DFT results

Q: What does r2SCAN give for intermetallic ZrTa in P4/nmm, tetragonal?
A: The mean atomic volume is 20.6 Å³/atom.

Task: estimate the r2SCAN result for intermetallic AuInAl in P4/nmm, tetragonal.
Answer: reflectance at a wavelength of 450 nm 64 %, reflectance at a wavelength of 550 nm 47 %, reflectance at a wavelength of 633 nm 45 % and reflectance at a wavelength of 650 nm 49 %

Q: What does r2SCAN give for SrAg4Si2 in Cmmm?
A: The bare intraband plasma frequency ħω_p is 5.88 eV, the lowest bare plasma energy over all polarisations is 5.37 eV, the energy of the lowest plasmon mode is 11.43 eV, the Q_LSP (−ε′/ε″) at 633 nm is 0.41, the solar absorptance at zero transmittance is 38 % and the visible transmittance T_vis at a film thickness of 10 nm is 40 %.

Task: estimate the r2SCAN result for intermetallic Sc₄MgAgGa₂ in R3̄m, rhombohedral.
Answer: small-sphere absorption in water over the 400–700 nm range 17 μm²/μm³ and small-sphere absorption in water over the 700–1350 nm range 4.6 μm²/μm³

Task: estimate the r2SCAN result for Ca3Mg2Ag in Cmmm.
Answer: N(EF) 0.82 per eV per atom

Task: estimate the HSE06 result for LiBi₂Cl₇ (lithium bismuth chloride) in P1̄, triclinic.
Answer: computed energy band gap 4.13 eV

Q: What does r2SCAN give for LuNiH₄ (lutetium nickel hydride) in Cmcm, orthorhombic?
A: The mean atomic volume is 7.7 Å³/atom.

Task: estimate the r2SCAN result for intermetallic NiCu₂Zn in C2/m, monoclinic.
Answer: interband contribution to ε2 at 3 eV 9.6 and interband contribution to ε2 at 5 eV 7.9